Simulation summary

PBEsol predicts that Ir4GeSi (P4mm) has an E_form of -0.06 eV atom⁻¹. HSE06+BSE gives SiC (P3m1) (+1.5% uniaxial strain along [11-20]) a refractive index at λ = 589 nm from the Bethe–Salpeter equation of 2.715. When unstrained SiC (4H, P63mc) is measured, the refractive index is 2.6. r2SCAN gives ZrRu2Sb (P4/mmm) a mass per unit volume of 10.24 g/cc, an average nearest-neighbour interatomic distance of 2.807 Å, a length of lattice vector a of 4.375 Å, a c-axis lattice parameter of 3.517 Å and a mean bond length between the Zr site and its 14 nearest neighbours of 2.990 Å. SCAN+rVV10 gives InAlWO6 (P-31c) (+3% biaxial strain in the (0001) plane, other dimensions held) an elastic strain energy of 27.66 meV per atom and an average in-plane normal stress (+ tensile, − compressive) of 13.50 GPa. PET-OMat-S+D3(BJ) (machine-learned potential) predicts that K2GeH6 (P-3m1) has an elastic stiffness coefficient c44 of 13.63 GPa, a Hill-averaged Poisson ratio of 0.205, a polycrystalline P-wave velocity of 4.259 km/s, a polycrystalline transverse sound velocity of 2.594 km/s and a Debye temperature (elastic) of 369.2 K. MS1 gives Sc3C (R-3c) a N(E) within ~0.2 eV of E_F of 1.246 states/eV per atom. PBEsol predicts that calcium tin oxide (Cmcm) (under uniaxial strain of -2% in the [100] direction) has a calculated E_gap of 2.75 eV. In the lab, unstrained CaSnO3 (orthorhombic perovskite) shows a band gap of 4.4 eV. MACE-MPA-0 (machine-learned potential) predicts that Ge7S5SeTe (R3m) has a B_0 of 36 GPa.